formula & symmetry & method & remark & result \\
\hline
CaSr$_3$Ge$_2$S$_8$ & C2 & PET-OMat-S (machine-learned potential) & - & Hill-averaged shear modulus G$_H$ 19.51 GPa; E$_{VRH}$ 50.49 GPa; maximum zone-centre vibrational frequency of the computational cell 381.1 1/cm; enthalpy of mixing ΔH$_{mix}$ from the Fddd end members Ca$_2$GeS$_4$ and Sr$_2$GeS$_4$ 2.790 meV atom⁻¹; ν$_{VRH}$ 0.294; polycrystalline longitudinal sound velocity 4.703 km/s \\
AlCuAgTi & P4mm & PET-OMAD-S (machine-learned potential) & - & Hill-averaged shear modulus G$_H$ 56.24 GPa; E$_{VRH}$ 145.7 GPa; C$_{11}$ 175.9 GPa; C$_{12}$ 88.78 GPa; C$_{13}$ 94.34 GPa; C$_{33}$ 163.4 GPa \\
SnGe$_4$S$_2$Se$_3$ & R3m & MACE-MPA-0 (machine-learned potential) & - & Hill-averaged shear modulus G$_H$ 15.10 GPa; E$_{VRH}$ 39.32 GPa; C$_{11}$ 77.15 GPa; C$_{12}$ 25.86 GPa; C$_{13}$ 26.59 GPa; C$_{33}$ 28.35 GPa \\
Ga$_3$Al$_2$InPAs$_5$ & Cm & PET-OMat-S (machine-learned potential) & - & Hill-averaged shear modulus G$_H$ 37.02 GPa; E$_{VRH}$ 92.50 GPa; maximum zone-centre vibrational frequency of the computational cell 397.0 1/cm; enthalpy of mixing ΔH$_{mix}$ from the Cm end members InAl$_5$PAs$_5$ and InGa$_5$PAs$_5$ -0.306 meV atom⁻¹; ν$_{VRH}$ 0.249; H$_V$ (empirical estimate) 5.590 GPa \\
TiZrGeSi$_3$ & C2 & MACE-MPA-0 (machine-learned potential) & - & Hill-averaged shear modulus G$_H$ 86.66 GPa; E$_{VRH}$ 215.2 GPa; ν$_{VRH}$ 0.242; polycrystalline longitudinal sound velocity 6.985 km/s; speed of sound (shear waves, polycrystal) 4.076 km/s; elastic Debye temperature θ$_D$ 537.5 K \\
CuAgW & I4mm & SevenNet-l3i5 (machine-learned potential) & - & Hill-averaged shear modulus G$_H$ 40.52 GPa; E$_{VRH}$ 112.6 GPa; C$_{11}$ 291.2 GPa; C$_{12}$ 139.0 GPa; C$_{13}$ 138.4 GPa; C$_{33}$ 175.1 GPa \\
Ca2GeTe3 & Immm & HSE06 & - & Hill-averaged shear modulus G$_H$ 27.52 GPa; E$_{VRH}$ 68.01 GPa; ν$_{VRH}$ 0.235; polycrystalline longitudinal sound velocity 4.059 km/s; speed of sound (shear waves, polycrystal) 2.387 km/s; elastic Debye temperature θ$_D$ 251.6 K \\
Ni$_8$Ti & I4/mmm & SevenNet-0 (machine-learned potential) & - & Hill-averaged shear modulus G$_H$ 74.92 GPa; E$_{VRH}$ 200.0 GPa; C$_{11}$ 326.1 GPa; C$_{12}$ 103.5 GPa; C$_{13}$ 171.1 GPa; C$_{33}$ 270.4 GPa \\
Cd$_2$Si$_2$P$_3$As & C2 & PET-MAD-S 1.6 (machine-learned potential) & - & Hill-averaged shear modulus G$_H$ 37.96 GPa; E$_{VRH}$ 97.21 GPa; ν$_{VRH}$ 0.281; polycrystalline longitudinal sound velocity 5.406 km/s; speed of sound (shear waves, polycrystal) 2.986 km/s; elastic Debye temperature θ$_D$ 354.1 K \\
Pt$_3$NiRh & Cm & MACE-MPA-0 (machine-learned potential) & - & Hill-averaged shear modulus G$_H$ 80.49 GPa; E$_{VRH}$ 217.5 GPa; maximum zone-centre vibrational frequency of the computational cell 185.3 1/cm; enthalpy of mixing ΔH$_{mix}$ from the I4/m end members RhNi$_4$ and RhPt$_4$ -32.76 meV atom⁻¹; ν$_{VRH}$ 0.351; polycrystalline longitudinal sound velocity 4.536 km/s \\
BaPb5HfO8 & Immm & SevenNet-0 (machine-learned potential) & - & Hill-averaged shear modulus G$_H$ 32.56 GPa; E$_{VRH}$ 86.12 GPa; maximum zone-centre vibrational frequency of the computational cell 540.8 1/cm; ν$_{VRH}$ 0.322; polycrystalline longitudinal sound velocity 3.804 km/s; speed of sound (shear waves, polycrystal) 1.947 km/s \\
Cu$_3$Ag$_2$Co$_3$ & P3m1 & EAM (force field) & - & Hill-averaged shear modulus G$_H$ 36.74 GPa; E$_{VRH}$ 100.5 GPa; C$_{11}$ 177.4 GPa; C$_{12}$ 112.7 GPa; C$_{13}$ 85.81 GPa; C$_{33}$ 219.7 GPa \\
Co$_8$RhTi$_3$ & P2/m & r²SCAN & doubtful & Hill-averaged shear modulus G$_H$ 50.50 GPa; E$_{VRH}$ 139.7 GPa; maximum site-projected spin moment 1.571 μB; ν$_{VRH}$ 0.383; polycrystalline longitudinal sound velocity 5.647 km/s; speed of sound (shear waves, polycrystal) 2.462 km/s \\
In$_4$P$_2$AsSb & P3m1 & PET-OMat-S+D3(BJ) (machine-learned potential) & - & Hill-averaged shear modulus G$_H$ 12.29 GPa; E$_{VRH}$ 34.19 GPa; C$_{11}$ 78.25 GPa; C$_{12}$ 40.06 GPa; C$_{13}$ 34.39 GPa; C$_{33}$ 95.48 GPa \\
SrAg2GaSi & I4mm & PET-OMat-S (machine-learned potential) & - & Hill-averaged shear modulus G$_H$ 26.93 GPa; E$_{VRH}$ 70.07 GPa; C$_{11}$ 105.0 GPa; C$_{12}$ 18.87 GPa; C$_{13}$ 48.17 GPa; C$_{33}$ 89.31 GPa \\
BiMoN3 & C2/c & PET-MAD-S 1.6 (machine-learned potential) & - & Hill-averaged shear modulus G$_H$ 33.90 GPa; E$_{VRH}$ 78.75 GPa; maximum zone-centre vibrational frequency of the computational cell 1055 1/cm; ν$_{VRH}$ 0.162; polycrystalline longitudinal sound velocity 3.460 km/s; speed of sound (shear waves, polycrystal) 2.198 km/s \\